First-principles data

Ru(0001) with a quarter monolayer of atomic oxygen adsorbed at hcp hollows in a (2×2) arrangement, C atom (bonded to 3 H and C) of intact adsorbed acetic acid, coverage = 0.99/nm2
functional: r²SCAN on r²SCAN+rVV10 geometries
remark: the hole is probably overscreened in this small cell
Bader charge on C in the core-hole state, including the charge of the hole: -1.11 e
gain in QTAIM electron population of the adsorbate due to the core hole (exaggerates the charge transfer): 0.43

isolated neutral Kr–Ag atom pair, Φ = V/V_C, with V_C the bare-nucleus Coulomb repulsion, lowest electronic state found
functional: scalar-relativistic r²SCAN
remark: not checked against measurements
screening function at an interatomic distance of 2.2 Å: 0.000121
screening function at an interatomic distance of 2.4 Å: 5.86e-05
screening function at an interatomic distance of 2.6 Å: 2.72e-05
screening function at an interatomic distance of 2.8 Å: 1.12e-05
screening function at an interatomic distance of 3 Å: 3.1e-06